Task: estimate the PBEsol result for antimony replacing manganese in τ-MnAl (space group P4/mmm) (site fraction 1/16).
Answer: density of states within about 0.4 eV of the Fermi energy 0.590 states/eV per atom, spin polarization near EF -35.24 %, net spin magnetization integrated over the cell 33.63 μB and maximum atom-resolved spin moment 2.473 μB

Q: What does MACE-MPA-0+D3(BJ) (machine-learned potential) give for Rh₄BiP₃S₄ (space group R3)?
A: The aggregate shear-wave velocity VS is 3.307 km/s and the ΘD (elastic) is 433.6 K.

Task: estimate the r²SCAN result for Pd₅Au₇ (space group C2/m).
Answer: minimum distance between any two atoms 2.797 Å

Task: estimate the PET-OMat-S (machine-learned potential) result for Ba₃Zn₂Ge₄ (space group C2/m).
Answer: lowest optical-branch frequency at the BZ center (negative for an imaginary mode) 46.38 cm^-1

Task: estimate the HSE06 result for a neutral platinum vacancy in SrPtAl₆ (space group P4/mmm) (32-atom supercell).
Answer: density of states within about 0.4 eV of the Fermi energy 0.257 states/eV per atom

Task: estimate the TM result for a freestanding sheet of Sn₅Ge₃O₈ (space group Pmm2) (1 ML) (remark: doubtful).
Answer: electron affinity 3.48 eV

Q: What does HSE06 give for the ZrCuGe (001) surface (space group Pnma) (t_film = 7.3 Å)?
A: The calculated bandgap is 0.00 eV.

Q: What does r2SCAN+SOC give for the neutral boron interstitial in TaW₇ (space group R-3m) (32-atom supercell)?
A: The density of states within about 0.4 eV of the Fermi energy is 0.360 states/eV per atom.